TiNiGe<sub>2</sub> in P4/nmm by r2SCAN meta-GGA -> colour CIELAB (L*) 80, colour CIELAB (a*) -4, colour CIELAB (b*) 3, colour CIELAB (C*) 5
Pd<sub>2</sub>Pt<sub>3</sub>Ga<sub>8</sub> in Cmmm by r2SCAN meta-GGA -> colour CIELAB (L*) 80, colour CIELAB (a*) 2, colour CIELAB (b*) 7, colour CIELAB (C*) 7
LaAl<sub>2</sub>Ge<sub>2</sub> in P-3m1 by r2SCAN meta-GGA -> colour CIELAB (L*) 73, colour CIELAB (a*) 0.00, colour CIELAB (b*) -5, colour CIELAB (C*) 5
Mg<sub>2</sub>Pd<sub>4</sub>AuBi in R-3m by r2SCAN meta-GGA -> colour CIELAB (L*) 77, colour CIELAB (a*) 3, colour CIELAB (b*) 4, colour CIELAB (C*) 5
Sr<sub>4</sub>CaAu<sub>5</sub> in P4/mmm by r2SCAN meta-GGA -> colour CIELAB (L*) 70, colour CIELAB (a*) 14, colour CIELAB (b*) 20, colour CIELAB (C*) 25
Ba<sub>2</sub>Ag<sub>15</sub>Ga<sub>2</sub> in R-3m by r2SCAN meta-GGA -> colour CIELAB (L*) 88, colour CIELAB (a*) 1, colour CIELAB (b*) 6, colour CIELAB (C*) 6
Ca2AuZnSn2 in P-6m2, hexagonal by r2SCAN meta-GGA -> colour CIELAB (L*) 83, colour CIELAB (a*) -7, colour CIELAB (b*) 11, colour CIELAB (C*) 13
BaRh<sub>2</sub>Al<sub>9</sub> in P6/mmm by r2SCAN meta-GGA -> colour CIELAB (L*) 82, colour CIELAB (a*) -1, colour CIELAB (b*) 1, colour CIELAB (C*) 2
La5CoAl2 in Pbam by r2SCAN meta-GGA -> colour CIELAB (L*) 81, colour CIELAB (a*) -1, colour CIELAB (b*) -2, colour CIELAB (C*) 2
Nb2Fe3Ga in P63/mmc by r2SCAN meta-GGA -> colour CIELAB (L*) 80, colour CIELAB (a*) 0.00, colour CIELAB (b*) 0.00, colour CIELAB (C*) 0.00
Pd<sub>2</sub>ZrIn in P6<sub>3</sub>/mmc by r2SCAN meta-GGA -> colour CIELAB (L*) 76, colour CIELAB (a*) -7, colour CIELAB (b*) 2, colour CIELAB (C*) 8
CuTe<sub>3</sub> in R-3m by r2SCAN+rVV10 -> colour CIELAB (L*) 95, colour CIELAB (a*) -1, colour CIELAB (b*) 0.00, colour CIELAB (C*) 1